First-principles data

Formula  Symmetry  Theory  Remark  E_f [eV atom⁻¹]
Al2AsP  P3m1, trigonal  AM05  doubtful: it includes the strain energy of another functional's geometry  -0.5
SrSnO3  Imma  MACE-MPA-0+D3(BJ) (machine-learned potential)  -  -2.5
In2AlGaZn2O8  R3m  r²SCAN  -  -2.1
SiSn  Imm2, orthorhombic  PET-OMat-S (machine-learned potential)  -  0.2
Cu2Sb2Sr  P4/nmm, tetragonal  r²SCAN  -  -0.5
RbAsO2 (rubidium metaarsenite)  Pbcm, orthorhombic  r²SCAN  -  -1.7
SnGeSTe  R3m  PBEsol  doubtful: it includes the strain energy of another functional's geometry  -0.2
Pd2Pt4Si3  Amm2, orthorhombic  PBE  -  -0.6
TaNbP2  Imm2  PET-OMat-S (machine-learned potential)  -  -1.0
3R-MoSSe  R3m, rhombohedral  PW91  doubtful: it includes the strain energy of another functional's geometry  -0.8
BaO6PbZr2  Pmm2, orthorhombic  MACE-MPA-0 (machine-learned potential)  -  -3.0
Al2GaInN4  P3m1, trigonal  PBE  doubtful: it includes the strain energy of another functional's geometry  -0.7
Al5As5GaIn2N3  Pm, monoclinic  PBEsol  -  -0.4
GeHf2O8Sn  Immm, orthorhombic  PBE  doubtful: it includes the strain energy of another functional's geometry  -2.5
full-Heusler GeLiPd2  -  r²SCAN  -  -0.6
Mo4S4SeTe3  P3m1, trigonal  PBE+D3(BJ)  -  -0.6